Simulation summary

compound & symmetry & method & VB spin splitting [meV] & conduction-band spin splitting [meV] & spin-splitting parameter α of the conduction band [eV Å] \\
\hline
Ga$_4$Se$_3$S & P6$_3$mc & r²SCAN + spin-orbit coupling & 0.00 & 0.00 & 0.14 \\